According to r2SCAN on r2SCAN+rVV10 geometries, a surface Al atom (bonded to 3 O, and to N of the adsorbate; 0.3 Å above the adsorbate-free surface's top heavy atom; one of 2 alike) beside intact adsorbed Ta(NtBu)(NEt2)3 on clean α-Al2O3(0001) slab (0.73 nm⁻² coverage) (remark: partly dissociated, with a bond stretched by over 18%) has a Bader charge of Al (ground state) of 2.46 e, a Bader charge of Al (with the core hole, counting its charge) of 2.92 e and a range of the initial-state Al 2p3/2 shifts over the like atoms (highest less lowest) of 0.27 eV.
According to r2SCAN, an extra Al atom in amorphous Ge2As3Se5 (charge +1, mean over cells) (remark: a learned potential made the glass; the guest binds to a flaw of the glass in some cells) has a Bader charge of Al (at the start of migration) of 2.16 e, a net spin moment (at the start of migration) of 0.0 μB, a distance from Al to its nearest atom (at the start of migration) of 2.38 Å and a strain energy of the glass (at the start of migration) of 1.95 eV.